DFT results

Compound	Symmetry	System	Method	Remark	Result
HfTiN2Cl2	Pmm2	-	DFT-LDA	doubtful	m<sub>h</sub>* (harmonic average over directions) 0.406 m0
α-MoTe<sub>2</sub>	-	isolated sheet, 1 layer	r²SCAN	-	m<sub>h</sub>* (harmonic average over directions) 0.655 m0
SnO	Pmn21	-	rev-vdW-DF2	-	m<sub>h</sub>* (harmonic average over directions) 0.883 m0
Bi<sub>3</sub>SbTe<sub>6</sub>	No. 6	isolated sheet, 1 layer	r2SCAN+D3(BJ)	doubtful	m<sub>h</sub>* (harmonic average over directions) 0.518 m0
Al<sub>3</sub>InO<sub>6</sub>	No. 8	-	PBE+D3(BJ)	-	m<sub>h</sub>* (harmonic average over directions) 3.056 m0
Cs<sub>2</sub>I<sub>9</sub>RbSn<sub>3</sub>	No. 164	-	GGA-PBE	-	m<sub>h</sub>* (harmonic average over directions) 0.046 m0
Mg2SnGeN4	Pc	-	GLLB-SC	-	m<sub>h</sub>* (harmonic average over directions) 0.665 m0
Al<sub>5</sub>As<sub>2</sub>P<sub>3</sub>	No. 160	-	GGA-PBE	-	m<sub>h</sub>* (harmonic average over directions) 0.301 m0; Voigt–Reuss–Hill shear modulus 44.06 GPa; aggregate Young's modulus Y (VRH) 110.8 GPa; C<sub>11</sub> 143.1 GPa; C<sub>12</sub> 47.14 GPa
AlB<sub>2</sub>N<sub>3</sub>	No. 119	-	GGA-PBE	doubtful	m<sub>h</sub>* (harmonic average over directions) 0.799 m0
ScIn2AlN4	Pmmm	-	GGA-PBEsol	doubtful	m<sub>h</sub>* (harmonic average over directions) 0.492 m0
SSeW	No. 160	isolated sheet, 2 layers	RPBE	-	m<sub>h</sub>* (harmonic average over directions) 1.003 m0
Ge<sub>5</sub>N<sub>8</sub>Si	No. 82	-	GGA-PBEsol	doubtful	m<sub>h</sub>* (harmonic average over directions) 1.419 m0